Computed values

| Formula | Case | Theory | Remark | Segregation energy relative to a substitutional site in bulk NiAl (negative = favorable segregation) [eV] |
|---|---|---|---|---|
| Co occupying Ni sites at the coincidence-lattice interface of NiAl(110) against Si-terminated SiC(111) of the 3C polytype | Ni-site substitutional solute 3.1 Å off the interface plane, 1 solute per 1.16 nm², 10:14 surface-cell ratio, 10.9° in-plane rotation, SiC under 1.4% and -0.6% strain | DFT (r2SCAN) | not checked against measurements; an idealized interface, with no sites tried inside the SiC | -0.11 |
| W substituting for Al at the coincidence interface of NiAl(110) with Ru(0001) | substituting on the most compressed Al site, one solute atom per 0.93 nm², matched at 8:15 surface cells, rotated by 30°, Ru strained by -0.2% and -2.2% | DFT (r2SCAN) | not checked against measurements; an idealized interface, with no sites tried inside the Ru | -0.14 |